## bare Ir(111), ordered monolayer of the alcohol C10H5F17O (R-OH → RO* + ½ H2, R = 1H,1H,2H,2H-perfluorodecyl)
optB88-vdW on rev-vdW-DF2 geometries results
remark: this kind of calculation missed its lab check
coverage Γ of lowest E per molecule (tested at 2.24, 2.62 and 3.14): 3.14 molecules/nm²

## bare Ta(110), ordered monolayer of the phosphonic acid C12H11O3P (R-PO(OH)2 → RPO3H* + ½ H2, R = biphenyl-4-yl)
rev-vdW-DF2 results
remark: this kind of calculation missed its lab check; at one density or more, a proton has passed between the heads, so the equation gives their average form
coverage Γ of lowest E per molecule (tested at 3.72, 4.35 and 5.21): 3.72 molecules/nm²